Task: estimate the r2SCAN result for C on Si's site near the interface of nitrided SiO2 on 4H-SiC(11-20) (2.3 Å into the 4H-SiC from interface 1) (remark: one site in one model; shallow levels aren't counted).
Answer: stable charge across the gap of 4H-SiC 0.00 e